Within r2SCAN+U, the (111) surface of FePO4 [Cmcm] (ending in half a plane of Fe over O) is found to have a filled surface states above valence top of 1.09 eV and a tensile surface stress averaged over directions of -0.9 N/m.
The (100) surface of Li2AlO(BO3) [P21/c] (ending in O over Li) was studied in r2SCAN, where its filled surface states above valence top equals 1.01 eV and its tensile surface stress averaged over directions equals -0.9 N/m.
Within r2SCAN, a (0001) slab of B₆Ba₂CdO₁₂ [No. 148] (terminated by Ba over 3 O) is found to have a filled surface states above valence top of 0.14 eV and a tensile surface stress averaged over directions of -0.3 N/m.
A (010) slab of Mg₂O₄Pd [No. 65] (terminated by a half layer of PdO₂ over O) was studied in r2SCAN, where its filled surface states above valence top equals 0.41 eV, its empty surface states below conduction bottom equals 0.47 eV and its tensile surface stress averaged over directions equals 1.2 N/m.
The (001) surface of RuP3 [P-1] (ending in P over Ru) was studied in r2SCAN, where its filled surface states above valence top equals 0.35 eV, its empty surface states below conduction bottom equals 0.66 eV and its tensile surface stress averaged over directions equals 1.4 N/m.
Within r2SCAN+rVV10, a (001) slab of BaCuDyTe₃ [No. 63] (terminated by a half layer of BaCuTe over Te) (remark: 4f levels left out) is found to have a filled surface states above valence top of 0.17 eV and a tensile surface stress averaged over directions of 0.0 N/m.
Within r2SCAN, a (010) slab of krauskopfite (BaSi₂O₄(OH)₂·2H₂O) (terminated by H (out of O₂H) over H, OH, O, H, SiOH, 2 O (out of O₂H) and BaO) is found to have a filled surface states above valence top of 0.20 eV, an empty surface states below conduction bottom of 0.15 eV and a tensile surface stress averaged over directions of 0.9 N/m.
A (010) slab of BaO₁₇Sc₄Si₅ [No. 11] (terminated by a half layer of O over ScO) was studied in r2SCAN, where its filled surface states above valence top equals 1.12 eV and its tensile surface stress averaged over directions equals 1.3 N/m.
A (100) slab of BF₄Rb [No. 62] (terminated by Rb over F) was studied in r2SCAN, where its filled surface states above valence top equals 0.28 eV and its tensile surface stress averaged over directions equals 0.0 N/m.
Within r2SCAN, a (101̄4) slab of Ga₂O₇Sb₂Sr [No. 155] (terminated by O over Ga, O and SbO) is found to have a filled surface states above valence top of 0.49 eV, an empty surface states below conduction bottom of 0.32 eV and a tensile surface stress averaged over directions of -0.3 N/m.
Within r2SCAN, the (001) surface of alpha-cristobalite SiO2 [P41212] (ending in O over Si) is found to have a filled surface states above valence top of 1.54 eV, an empty surface states below conduction bottom of 0.29 eV and a tensile surface stress averaged over directions of 0.2 N/m.
Within r2SCAN, a (010) slab of AlBCaO₄ [No. 37] (terminated by O over Ca) is found to have a filled surface states above valence top of 0.12 eV and a tensile surface stress averaged over directions of 0.1 N/m.